Computed values

compound	space group	system	method	remark	result	expt.
CsPbO6I	P312, trigonal	-	HSE06	-	computed minimum direct band gap 3.167 eV	-
Ge	P42/mnm, tetragonal	-	r2SCAN	without LO-TO splitting	highest optical phonon frequency at Γ 295 cm-1	Ge (diamond type, Fd-3m): highest zone-centre phonon = 301 cm⁻¹ (Raman scattering)
Zr3Ti6CN2	C2/m, monoclinic	-	LAK	doubtful: it includes the strain energy of another functional's geometry	ΔE_mix vs. Cmmm ZrTi2N and Cmmm ZrTi2C -2.663 meV per atom	-
Ta2NbSi	Ama2, orthorhombic	-	OFR2	-	atomic volume 16 A^3/atom	-
AuPO4	I-4, tetragonal	-	r2SCAN	doubtful: two programs disagree under PBEsol	conduction-band effective mass 3.46 m₀	-
Y2RhAuAl4	Amm2	-	PBEsol	-	lowest q = 0 optical phonon frequency ν_opt (minus sign if imaginary) 96.37 cm-1; electron-phonon coupling constant λ 0.332; 300 K electron mean free path 7.045 nm	-
BaSrCaFeO6	F-43m, cubic	-	r2SCAN	without LO-TO splitting	highest optical phonon frequency at Γ 729 cm-1	-
Ta2Si	I4/mcm, tetragonal	-1.2% uniaxial strain along [100]	MACE-MPA-0 (machine-learned potential)	-	lowest q = 0 optical phonon frequency ν_opt (minus sign if imaginary) 90.57 cm-1	-
CaPdAs2O6	R3	-	PBEsol	without LO-TO splitting	highest optical phonon frequency at Γ 745 cm-1	-
Ag4SnBi	P4/mmm, tetragonal	-	rMS-RPBEl	-	DOS within ~0.2 eV of EF 0.359 states/eV per atom	-
MgPb3Sn2Te6	C2/m, monoclinic	-	PBEsol	-	polycrystalline transverse sound velocity 1.914 km/s; Debye temperature from elastic constants 200.7 K	-
LaYRu2Ge2Si4	Amm2, orthorhombic	-	rev-vdW-DF2	doubtful: it includes the strain energy of another functional's geometry	enthalpy of formation -0.6 eV per atom	-